Simulation summary

Compound & Theory & Remark & Result \\
\hline
silver(111)/copper(II) sulfide (0001) interface & r²SCAN+rVV10 & - & interface separation energy 1.39 J/m²; shortest interatomic distance across the interface 2.60 Å \\
tungsten carbide (10-10)/germanium selenide (100) interface, fit 2 & r²SCAN+rVV10 & this method failed a lab check: work of separation & interface separation energy 1.25 J/m² \\
aluminum tantalate (001)/titanium dioxide (101) [P4$_{2}$/mnm] interface, fit 2 & r²SCAN+rVV10 & - & interface separation energy 2.77 J/m²; shortest interatomic distance across the interface 1.88 Å; interface dipole 0.791 eV \\
tin(100) on rock salt-structured barium oxide (001) & r²SCAN+rVV10 & this method failed a lab check: a work of adhesion's change between two substrates & work of interfacial separation per unit area 0.670 J/m²; metal–substrate work of adhesion W$_{a}$ (not exceeding 2σ_metal) 0.666 J/m²; contact angle (CA) 83.1 ° \\